Simulation summary

Compound	Symmetry	System	Method	Remark	Formation enthalpy [eV]
Mn2IrAl	F-43m	neutral Mn-on-Ir antisite, 32-atom cell, from the pure elements	r²SCAN	-	2.36
InAl2As3	Cmc2_1, #36	V_{Al} (q = 0), 36-atom cell, from the pure elements	r²SCAN	-	4.48
In4SbSe3	I4/mmm, #139	V_{In} (q = 0) (next to 2 Sb and 4 Se), 32-atom cell, from the pure elements	r²SCAN	-	0.52
BaGa2Se2Te2	Cccm	neutral Te vacancy, 42-atom cell, from the pure elements	GAM	doubtful: it includes the strain energy of another functional's geometry	1.64
Hf6CN5	P2/m, #10	V_{N} (q = 0) (site 1 of 3), 24-atom cell, from the pure elements	OFR2	doubtful: it includes the strain energy of another functional's geometry	3.85
Sb3Se4	R-3m, #166	V_{Se} (q = 0) (3-fold site), 49-atom cell, Se-rich	r2SCAN+D3(BJ)	-	1.01
ordered Rb0.5K0.5IO3	Pm, #6	V_{O} (q = 0) (1-fold site), 30-atom cell, from the pure elements	GGA-PBEsol	doubtful: two programs disagree under PBEsol	1.81
HfPtS4	P-3m1, #164	V_{S} (q = 0) (next to 3 Hf), 24-atom cell, from the pure elements	r²SCAN	doubtful: it includes the strain energy of another functional's geometry	4.24